Simulation summary

Compound, Space group, System, Functional, Result
Ni2GaSi, P4/mmm, -, GGA-PBEsol, ρ_0λ averaged over transport directions 11.76 10⁻¹⁶ Ω m²; product of resistivity and electron mean free path in the ab plane 10.14 10⁻¹⁶ Ω m²; ρλ product along [001] 17.28 10⁻¹⁶ Ω m²; isotropic Poisson ratio (VRH) 0.370; polycrystalline longitudinal elastic wave velocity v_l 5.583 km s⁻¹; shear sound speed (polycrystalline) 2.538 km s⁻¹
AgNiZn2, P4/mmm, with the lattice vectors of RhNiZn2, r²SCAN, ρ_0λ averaged over transport directions 7.528 10⁻¹⁶ Ω m²; product of resistivity and electron mean free path in the ab plane 7.345 10⁻¹⁶ Ω m²; ρλ product along [001] 7.924 10⁻¹⁶ Ω m²
La2NiAg, P4/mmm, -, GGA-PBEsol, ρ_0λ averaged over transport directions 9.384 10⁻¹⁶ Ω m²; product of resistivity and electron mean free path in the ab plane 8.600 10⁻¹⁶ Ω m²; ρλ product along [001] 11.48 10⁻¹⁶ Ω m²; isotropic Poisson ratio (VRH) 0.408; polycrystalline longitudinal elastic wave velocity v_l 3.181 km s⁻¹; shear sound speed (polycrystalline) 1.255 km s⁻¹
Hf2InN, R3m, -, GGA-PBEsol, ρ_0λ averaged over transport directions 17.30 10⁻¹⁶ Ω m²; product of resistivity and electron mean free path in the ab plane 15.19 10⁻¹⁶ Ω m²; ρλ product along [001] 23.93 10⁻¹⁶ Ω m²; isotropic Poisson ratio (VRH) 0.246; polycrystalline longitudinal elastic wave velocity v_l 4.782 km s⁻¹; shear sound speed (polycrystalline) 2.775 km s⁻¹
Hf2RuPd, P4/mmm, -, GGA-PBEsol, ρ_0λ averaged over transport directions 9.136 10⁻¹⁶ Ω m²; product of resistivity and electron mean free path in the ab plane 10.73 10⁻¹⁶ Ω m²; ρλ product along [001] 7.042 10⁻¹⁶ Ω m²; isotropic Poisson ratio (VRH) 0.361; polycrystalline longitudinal elastic wave velocity v_l 4.377 km s⁻¹; shear sound speed (polycrystalline) 2.043 km s⁻¹
RuPtGa2, P4/mmm, -, GGA-PBEsol, ρ_0λ averaged over transport directions 15.76 10⁻¹⁶ Ω m²; product of resistivity and electron mean free path in the ab plane 16.12 10⁻¹⁶ Ω m²; ρλ product along [001] 15.10 10⁻¹⁶ Ω m²; isotropic Poisson ratio (VRH) 0.350; polycrystalline longitudinal elastic wave velocity v_l 4.881 km s⁻¹; shear sound speed (polycrystalline) 2.343 km s⁻¹
HfZrCdAg, P4mm, -, GGA-PBEsol, ρ_0λ averaged over transport directions 17.42 10⁻¹⁶ Ω m²; product of resistivity and electron mean free path in the ab plane 17.80 10⁻¹⁶ Ω m²; ρλ product along [001] 16.70 10⁻¹⁶ Ω m²; isotropic Poisson ratio (VRH) 0.327; polycrystalline longitudinal elastic wave velocity v_l 3.975 km s⁻¹; shear sound speed (polycrystalline) 2.014 km s⁻¹
BaAgZn2, R3m, -, GGA-PBEsol, ρ_0λ averaged over transport directions 14.20 10⁻¹⁶ Ω m²; product of resistivity and electron mean free path in the ab plane 11.87 10⁻¹⁶ Ω m²; ρλ product along [001] 23.37 10⁻¹⁶ Ω m²; isotropic Poisson ratio (VRH) 0.339; polycrystalline longitudinal elastic wave velocity v_l 3.158 km s⁻¹; shear sound speed (polycrystalline) 1.558 km s⁻¹
NiCu2Al, P4/mmm, -, GGA-PBEsol, ρ_0λ averaged over transport directions 7.620 10⁻¹⁶ Ω m²; product of resistivity and electron mean free path in the ab plane 7.435 10⁻¹⁶ Ω m²; ρλ product along [001] 8.019 10⁻¹⁶ Ω m²; isotropic Poisson ratio (VRH) 0.328
WPd2Ag, P4/mmm, -, GGA-PBEsol, ρ_0λ averaged over transport directions 9.653 10⁻¹⁶ Ω m²; product of resistivity and electron mean free path in the ab plane 9.063 10⁻¹⁶ Ω m²; ρλ product along [001] 11.10 10⁻¹⁶ Ω m²; isotropic Poisson ratio (VRH) 0.322; polycrystalline longitudinal elastic wave velocity v_l 4.709 km s⁻¹; shear sound speed (polycrystalline) 2.415 km s⁻¹
SrAgIn2, R3m, -, GGA-PBEsol, ρ_0λ averaged over transport directions 17.62 10⁻¹⁶ Ω m²; product of resistivity and electron mean free path in the ab plane 16.41 10⁻¹⁶ Ω m²; ρλ product along [001] 20.69 10⁻¹⁶ Ω m²; isotropic Poisson ratio (VRH) 0.301; polycrystalline longitudinal elastic wave velocity v_l 3.271 km s⁻¹; shear sound speed (polycrystalline) 1.744 km s⁻¹
NbCu, P4/mmm, -, GGA-PBEsol, ρ_0λ averaged over transport directions 5.642 10⁻¹⁶ Ω m²; product of resistivity and electron mean free path in the ab plane 4.535 10⁻¹⁶ Ω m²; ρλ product along [001] 11.03 10⁻¹⁶ Ω m²; isotropic Poisson ratio (VRH) 0.350; polycrystalline longitudinal elastic wave velocity v_l 5.405 km s⁻¹; shear sound speed (polycrystalline) 2.595 km s⁻¹
NbRuIr2, P4/mmm, -, GGA-PBEsol, ρ_0λ averaged over transport directions 7.587 10⁻¹⁶ Ω m²; product of resistivity and electron mean free path in the ab plane 8.095 10⁻¹⁶ Ω m²; ρλ product along [001] 6.741 10⁻¹⁶ Ω m²; isotropic Poisson ratio (VRH) 0.256; polycrystalline longitudinal elastic wave velocity v_l 5.951 km s⁻¹; shear sound speed (polycrystalline) 3.406 km s⁻¹
CaLuSe2, R-3m, -, GGA-PBEsol, ρ_0λ averaged over transport directions 17.26 10⁻¹⁶ Ω m²; product of resistivity and electron mean free path in the ab plane 15.20 10⁻¹⁶ Ω m²; ρλ product along [001] 23.69 10⁻¹⁶ Ω m²; isotropic Poisson ratio (VRH) 0.243; polycrystalline longitudinal elastic wave velocity v_l 4.361 km s⁻¹; shear sound speed (polycrystalline) 2.541 km s⁻¹
ScPtAu, I4mm, -, GGA-PBEsol, ρ_0λ averaged over transport directions 12.94 10⁻¹⁶ Ω m²; product of resistivity and electron mean free path in the ab plane 14.57 10⁻¹⁶ Ω m²; ρλ product along [001] 10.58 10⁻¹⁶ Ω m²; isotropic Poisson ratio (VRH) 0.373
SrPdAuAg, I-4m2, -, GGA-PBEsol, ρ_0λ averaged over transport directions 17.17 10⁻¹⁶ Ω m²; product of resistivity and electron mean free path in the ab plane 17.54 10⁻¹⁶ Ω m²; ρλ product along [001] 16.49 10⁻¹⁶ Ω m²; isotropic Poisson ratio (VRH) 0.374; polycrystalline longitudinal elastic wave velocity v_l 3.277 km s⁻¹; shear sound speed (polycrystalline) 1.471 km s⁻¹